Simulation summary

When the (151) surface plane of HfTi$_{2}$Nb$_{3}$ (Cmmm, #65) is calculated with DFT (PBEsol), the surface energy per unit area is 2.20 J m⁻².

When the (001) surface plane of Ca$_{3}$Sc$_{4}$O$_{8}$ (Cmcm, #63) is calculated with r2SCAN meta-GGA, the surface energy per unit area is 1.06 J m⁻².

When the (110) surface plane of Co$_{5}$Ge$_{2}$B (I4/mcm, #140) is calculated with r2SCAN meta-GGA, the surface energy per unit area is 1.58 J m⁻².

When the (211) surface plane of RaAu (Pm$\bar{3}$m, #221) is calculated with r2SCAN meta-GGA, the surface energy per unit area is 0.44 J m⁻².

When the (110) surface plane of Ho$_{2}$O$_{2}$(SO$_{4}$) (C2/c, #15) is calculated with r2SCAN meta-GGA, the surface energy per unit area is 0.95 J m⁻².

When the (02-21) surface of WMoO6 (R3) is calculated with r2SCAN+U, the surface energy per unit area is 0.75 J m⁻².

When the (110) surface of AlSn6O8 (F-43m) is calculated with r2SCAN meta-GGA, the surface energy per unit area is 0.54 J m⁻².

We ran DFT (PBEsol) on the (001) surface plane of LuMgHf$_{2}$N$_{4}$ (Imma, #74) and found that its surface energy per unit area is 1.46 J m⁻².

We ran r2SCAN+rVV10 on the (10-16) surface of MoSe2 (P63mc) (remark: may be polar) and found that its surface energy per unit area is 1.13 J m⁻².

We ran r2SCAN meta-GGA on the (20$\bar{1}$) surface plane of TlAuS (C2/m, #12) and found that its surface energy per unit area is 0.18 J m⁻².

We ran r2SCAN meta-GGA on the (10$\bar{1}$1) surface plane of HfAl$_{4}$C$_{4}$ (P6$_{3}$mc, #186) (remark: may be polar) and found that its surface energy per unit area is 2.19 J m⁻².

We ran r2SCAN+U on the (031) surface plane of MgNiMnF$_{6}$ (P2$_{1}$/c, #14) and found that its surface energy per unit area is 0.70 J m⁻².

When the (201) surface plane of Li$_{3}$Mg$_{2}$In$_{3}$ (P$\bar{4}$m2, #115) is calculated with r2SCAN meta-GGA, the surface energy per unit area is 0.55 J m⁻².

When the (11$\bar{2}$2) surface plane of LaSb (P$\bar{6}$m2, #187) is calculated with r2SCAN meta-GGA, the surface energy per unit area is 0.69 J m⁻².

When the (001) surface of HgAl2SiSb4 (I-42m) is calculated with r2SCAN meta-GGA (remark: may be polar), the surface energy per unit area is 0.62 J m⁻².

We ran r2SCAN meta-GGA on the (100) surface plane of Ag$_{2}$AuGe$_{2}$Si$_{3}$P$_{6}$ (I$\bar{4}$2m, #121) (remark: may be polar) and found that its surface energy per unit area is 0.99 J m⁻².

We ran r2SCAN meta-GGA on the (20$\bar{1}$) surface plane of Ag$_{5}$InSn (C2/c, #15) and found that its surface energy per unit area is 0.77 J m⁻².

We ran r2SCAN meta-GGA on the (321) surface plane of V$_{3}$W (Pm$\bar{3}$n, #223) and found that its surface energy per unit area is 2.94 J m⁻².

When the (210) surface of (SF3)(BF4) (Pnma) is calculated with r2SCAN+rVV10 (remark: perhaps lowered by a distortion), the surface energy per unit area is 0.05 J m⁻².

We ran r2SCAN+rVV10 on the (110) surface plane of Nb$_{5}$SiSb$_{2}$ (I4/mcm, #140) and found that its surface energy per unit area is 1.75 J m⁻².

We ran r2SCAN meta-GGA on the (103) surface plane of Nb$_{5}$Si$_{3}$ (I4/mcm, #140) and found that its surface energy per unit area is 2.70 J m⁻².

We ran r2SCAN meta-GGA on the (010) surface plane of Ta$_{3}$Nb$_{3}$V$_{2}$Ir$_{8}$Ge$_{8}$ (Pm, #6) and found that its surface energy per unit area is 2.41 J m⁻².

We ran r2SCAN meta-GGA on the (40$\bar{1}$) surface plane of monoclinic Gd$_{2}$O$_{3}$ and found that its surface energy per unit area is 1.09 J m⁻².

We ran r2SCAN+U on the (10-1) surface of LuCu6Ta7O22 (P2/c) (remark: may be polar) and found that its surface energy per unit area is 1.23 J m⁻².

When the (10-17) surface of KYHf3CN4 (P63mc) is calculated with r2SCAN meta-GGA (remark: may be polar), the surface energy per unit area is 2.21 J m⁻².

When the (20$\bar{2}$3) surface plane of SrNiH$_{3}$ (P6$_{3}$/mmc, #194) (treated as non-magnetic) is calculated with r2SCAN meta-GGA, the surface energy per unit area is 0.83 J m⁻².

We ran r2SCAN meta-GGA on the (001) surface plane of YB$_{2}$C$_{3}$ (Cmmm, #65) and found that its surface energy per unit area is 1.62 J m⁻².

When the (11$\bar{2}$0) surface plane of PdZn$_{5}$ (P$\bar{6}$2m, #189) is calculated with r2SCAN meta-GGA, the surface energy per unit area is 0.95 J m⁻².

We ran r2SCAN meta-GGA on the (001) surface of NaAlSi6O(CN2)4N6 (P21) and found that its surface energy per unit area is 1.01 J m⁻².

We ran r2SCAN meta-GGA on the (01-15) surface of AcScO3 (R-3c) and found that its surface energy per unit area is 1.42 J m⁻².

We ran r2SCAN meta-GGA on the (100) surface plane of Ge$_{5}$Te$_{6}$ (Cc, #9) and found that its surface energy per unit area is 0.16 J m⁻².

When the (132) surface of GaO (Imm2) is calculated with r2SCAN meta-GGA, the surface energy per unit area is 1.18 J m⁻².